Nb$_3$TiC$_2$N$_2$ (I4/mmm), (100) face, slab thickness = 8.8 Å by r²SCAN => electron work function 3.3 eV
ReZnF$_6$ (R$\bar{3}$) by HSE06 => volume 14 Å3/atom
Al$_5$Ag$_4$Ni (Pm) by LDA => density of electronic states g(E) within roughly 0.4 eV on either side of the Fermi level 0.284 states/eV per atom
ordered Mg$_{0.75}$Zn$_{0.25}$O (C2/c), V$_\text{Mg}^{0}$ defect (site 1 of 2), 32-site supercell by r²SCAN => mean radial shift ⟨Δr⟩ of the defect's first neighbours (negative if inward) 0.133 Å, max. displacement of host atoms 0.140 Å
Ag2SiS3 (P21/c) by r²SCAN => formation energy from the elements -0.5 eV/atom
GaIn$_7$Se$_6$S$_2$ (Pm), P$_\text{S}$ defect (site 2 of 2), site fraction 1/4 by r²SCAN+D4+SOC (remark: doubtful: it includes the strain energy of another functional's geometry) => energy of substitution 2.1 eV
IrPTe (Pca2$_1$), (010) face, slab thickness = 6.1 Å by PBEsol => electron affinity 4.3 eV
SnGa$_2$ZnN$_4$ (Pmm2), V$_\text{Ga}^{0}$ defect, supercell size: 32 atoms, reference: pure elements by HSE06 (remark: doubtful: it includes the strain energy of another functional's geometry) => E$_{form}$ 7.0 eV
IrUSi$_3$ (I4mm), (100) face, slab thickness = 6.2 Å by PET-OMat-S (machine-learned potential) => specific surface energy 1.3 J m-2
Ni$_2$HfSi$_2$ (P4/nmm) by HSE06 => density of electronic states g(E) within roughly 0.2 eV on either side of the Fermi level 0.300 states/eV per atom
PdPt$_5$Te$_{12}$ (C2/m) by r²SCAN+D3(BJ) => density of electronic states g(E) within roughly 0.4 eV on either side of the Fermi level 0.340 states/eV per atom
Cu$_2$MgSiSe$_4$ (Pmn2$_1$), Rh$_\text{Si}$ defect, site fraction 1/4 by r²SCAN+D3(BJ) (remark: doubtful: it includes the strain energy of another functional's geometry) => energy of substitution 1.9 eV
Ga$_2$Fe$_3$ (R$\bar{3}$m), (11$\bar{2}$0) face, slab thickness = 4.0 Å by PBEsol+SOC => specific surface energy 1.9 J m-2
Ga$_3$In$_4$P$_2$As$_5$ (R3m), V$_\text{As}^{0}$ defect (site 4 of 5), 42-site supercell by r²SCAN (remark: doubtful: the moment doesn't fit the electron count, so bands are partly filled on this k-mesh) => calculated electronic gap between occupied and empty levels 0.000 eV
In6TeS2Se3 (Cm), sheet, 2 layers by HISS (remark: doubtful) => E$_{vac}$ − E$_{VBM}$ 6.3 eV
PtRh$_2$Mn$_3$ (P$\bar{3}$m1) by PET-OMat-S (machine-learned potential) => elastic tensor component C$_{44}$ 76.87 GPa, Poisson's ratio (Hill) 0.268, polycrystalline longitudinal elastic wave velocity v$_l$ 4.919 km s⁻¹, transverse wave speed c$_T$ in a polycrystalline solid 2.769 km s⁻¹, Debye temperature from elastic constants 376.8 K